DFT results

Task: estimate the r2SCAN result for BaSc8As2Se8 (P2/m).
Answer: V/N 23.5 Å³ per atom

Task: estimate the r2SCAN+U result for LaNiO₄ (P1̄, No. 2).
Answer: V/N 12.9 Å³ per atom